| Crystal | Symmetry | Case | Method | Remark | Isotropic ⁹¹Zr HFCC [MHz] |
|---|---|---|---|---|---|
| monoclinic ZrO2 | - | Cl-Ta pair (ClO–TaZr), charge +1, spin 1/2, on the O site with 3 Zr at a mean 2.09 Å, about C1 symmetry, nucleus: Zr with 7 O at 2.04 to 2.32 Å, 4.0 Å from the atom with the most spin | r²SCAN on HSE06 geometries | hardly checked against measurements for such a metal; the isotropic part is numerically unsure by about 3 MHz; the isotropic part lacks core polarization; in a test radical the isotropic part was over 25% off the all-electron value | 4.99 |
| HfZrO4 | Pc | S on O's site, polar orthorhombic phase, Hf and Zr in alternate (001) planes, charge -1, spin 1/2, on the O site with 1 Hf and 2 Zr at a mean 2.11 Å, about C1 symmetry, nucleus: Zr with 7 O at 2.01 to 2.34 Å, 3.83 Å from the atom with the most spin | r²SCAN on HSE06 geometries | hardly checked against measurements for such a metal; much of the isotropic part may be the PAW potential's error; the isotropic part is numerically unsure by about 3 MHz; the orbital term is left out, and may be large; the isotropic part lacks core polarization; in a test radical the isotropic part was over 25% off the all-electron value | 5.11 |